Calculations on an O atom (bonded to 3 In and 1 Ga at 1.86 to 2.32 Å) in amorphous In-Ga-Zn oxide (In:Ga:Zn = 1:2:1) (defect-free, quenched sample 5) with LAK on r²SCAN geometries (remark: such values missed their lab check; a learned potential made the glass; the sign means little, as η is near 1) yield a quadrupole coupling C_Q of ¹⁷O of -2.35 MHz.

Calculations on an O vacancy holding one H (charge 0; as H on metal; the missing O was bonded to 2 Ga and 1 Zn; nearest metals Ga at 1.8 Å, Ga at 1.9 Å, Zn at 3.3 Å, Ga at 3.3 Å and Ga at 3.3 Å) in a-GaZnO (Ga:Zn = 2:1) with DFT (r2SCAN) (remark: not checked against measurements; a learned potential made the glass; the structure isn't a minimum in HSE06; it may ionize in a larger cell; this form is never the stable one in HSE06) yield a standard deviation of the whole ESR pattern from In, Ga and H hyperfine splittings of 126.1 mT, a standard deviation of the whole ESR pattern from In, Ga and H hyperfine splittings (without the nucleus that adds most) of 3.0 mT and a participation ratio of the spin (as a share of a cell of about 170 atoms) of 0.026.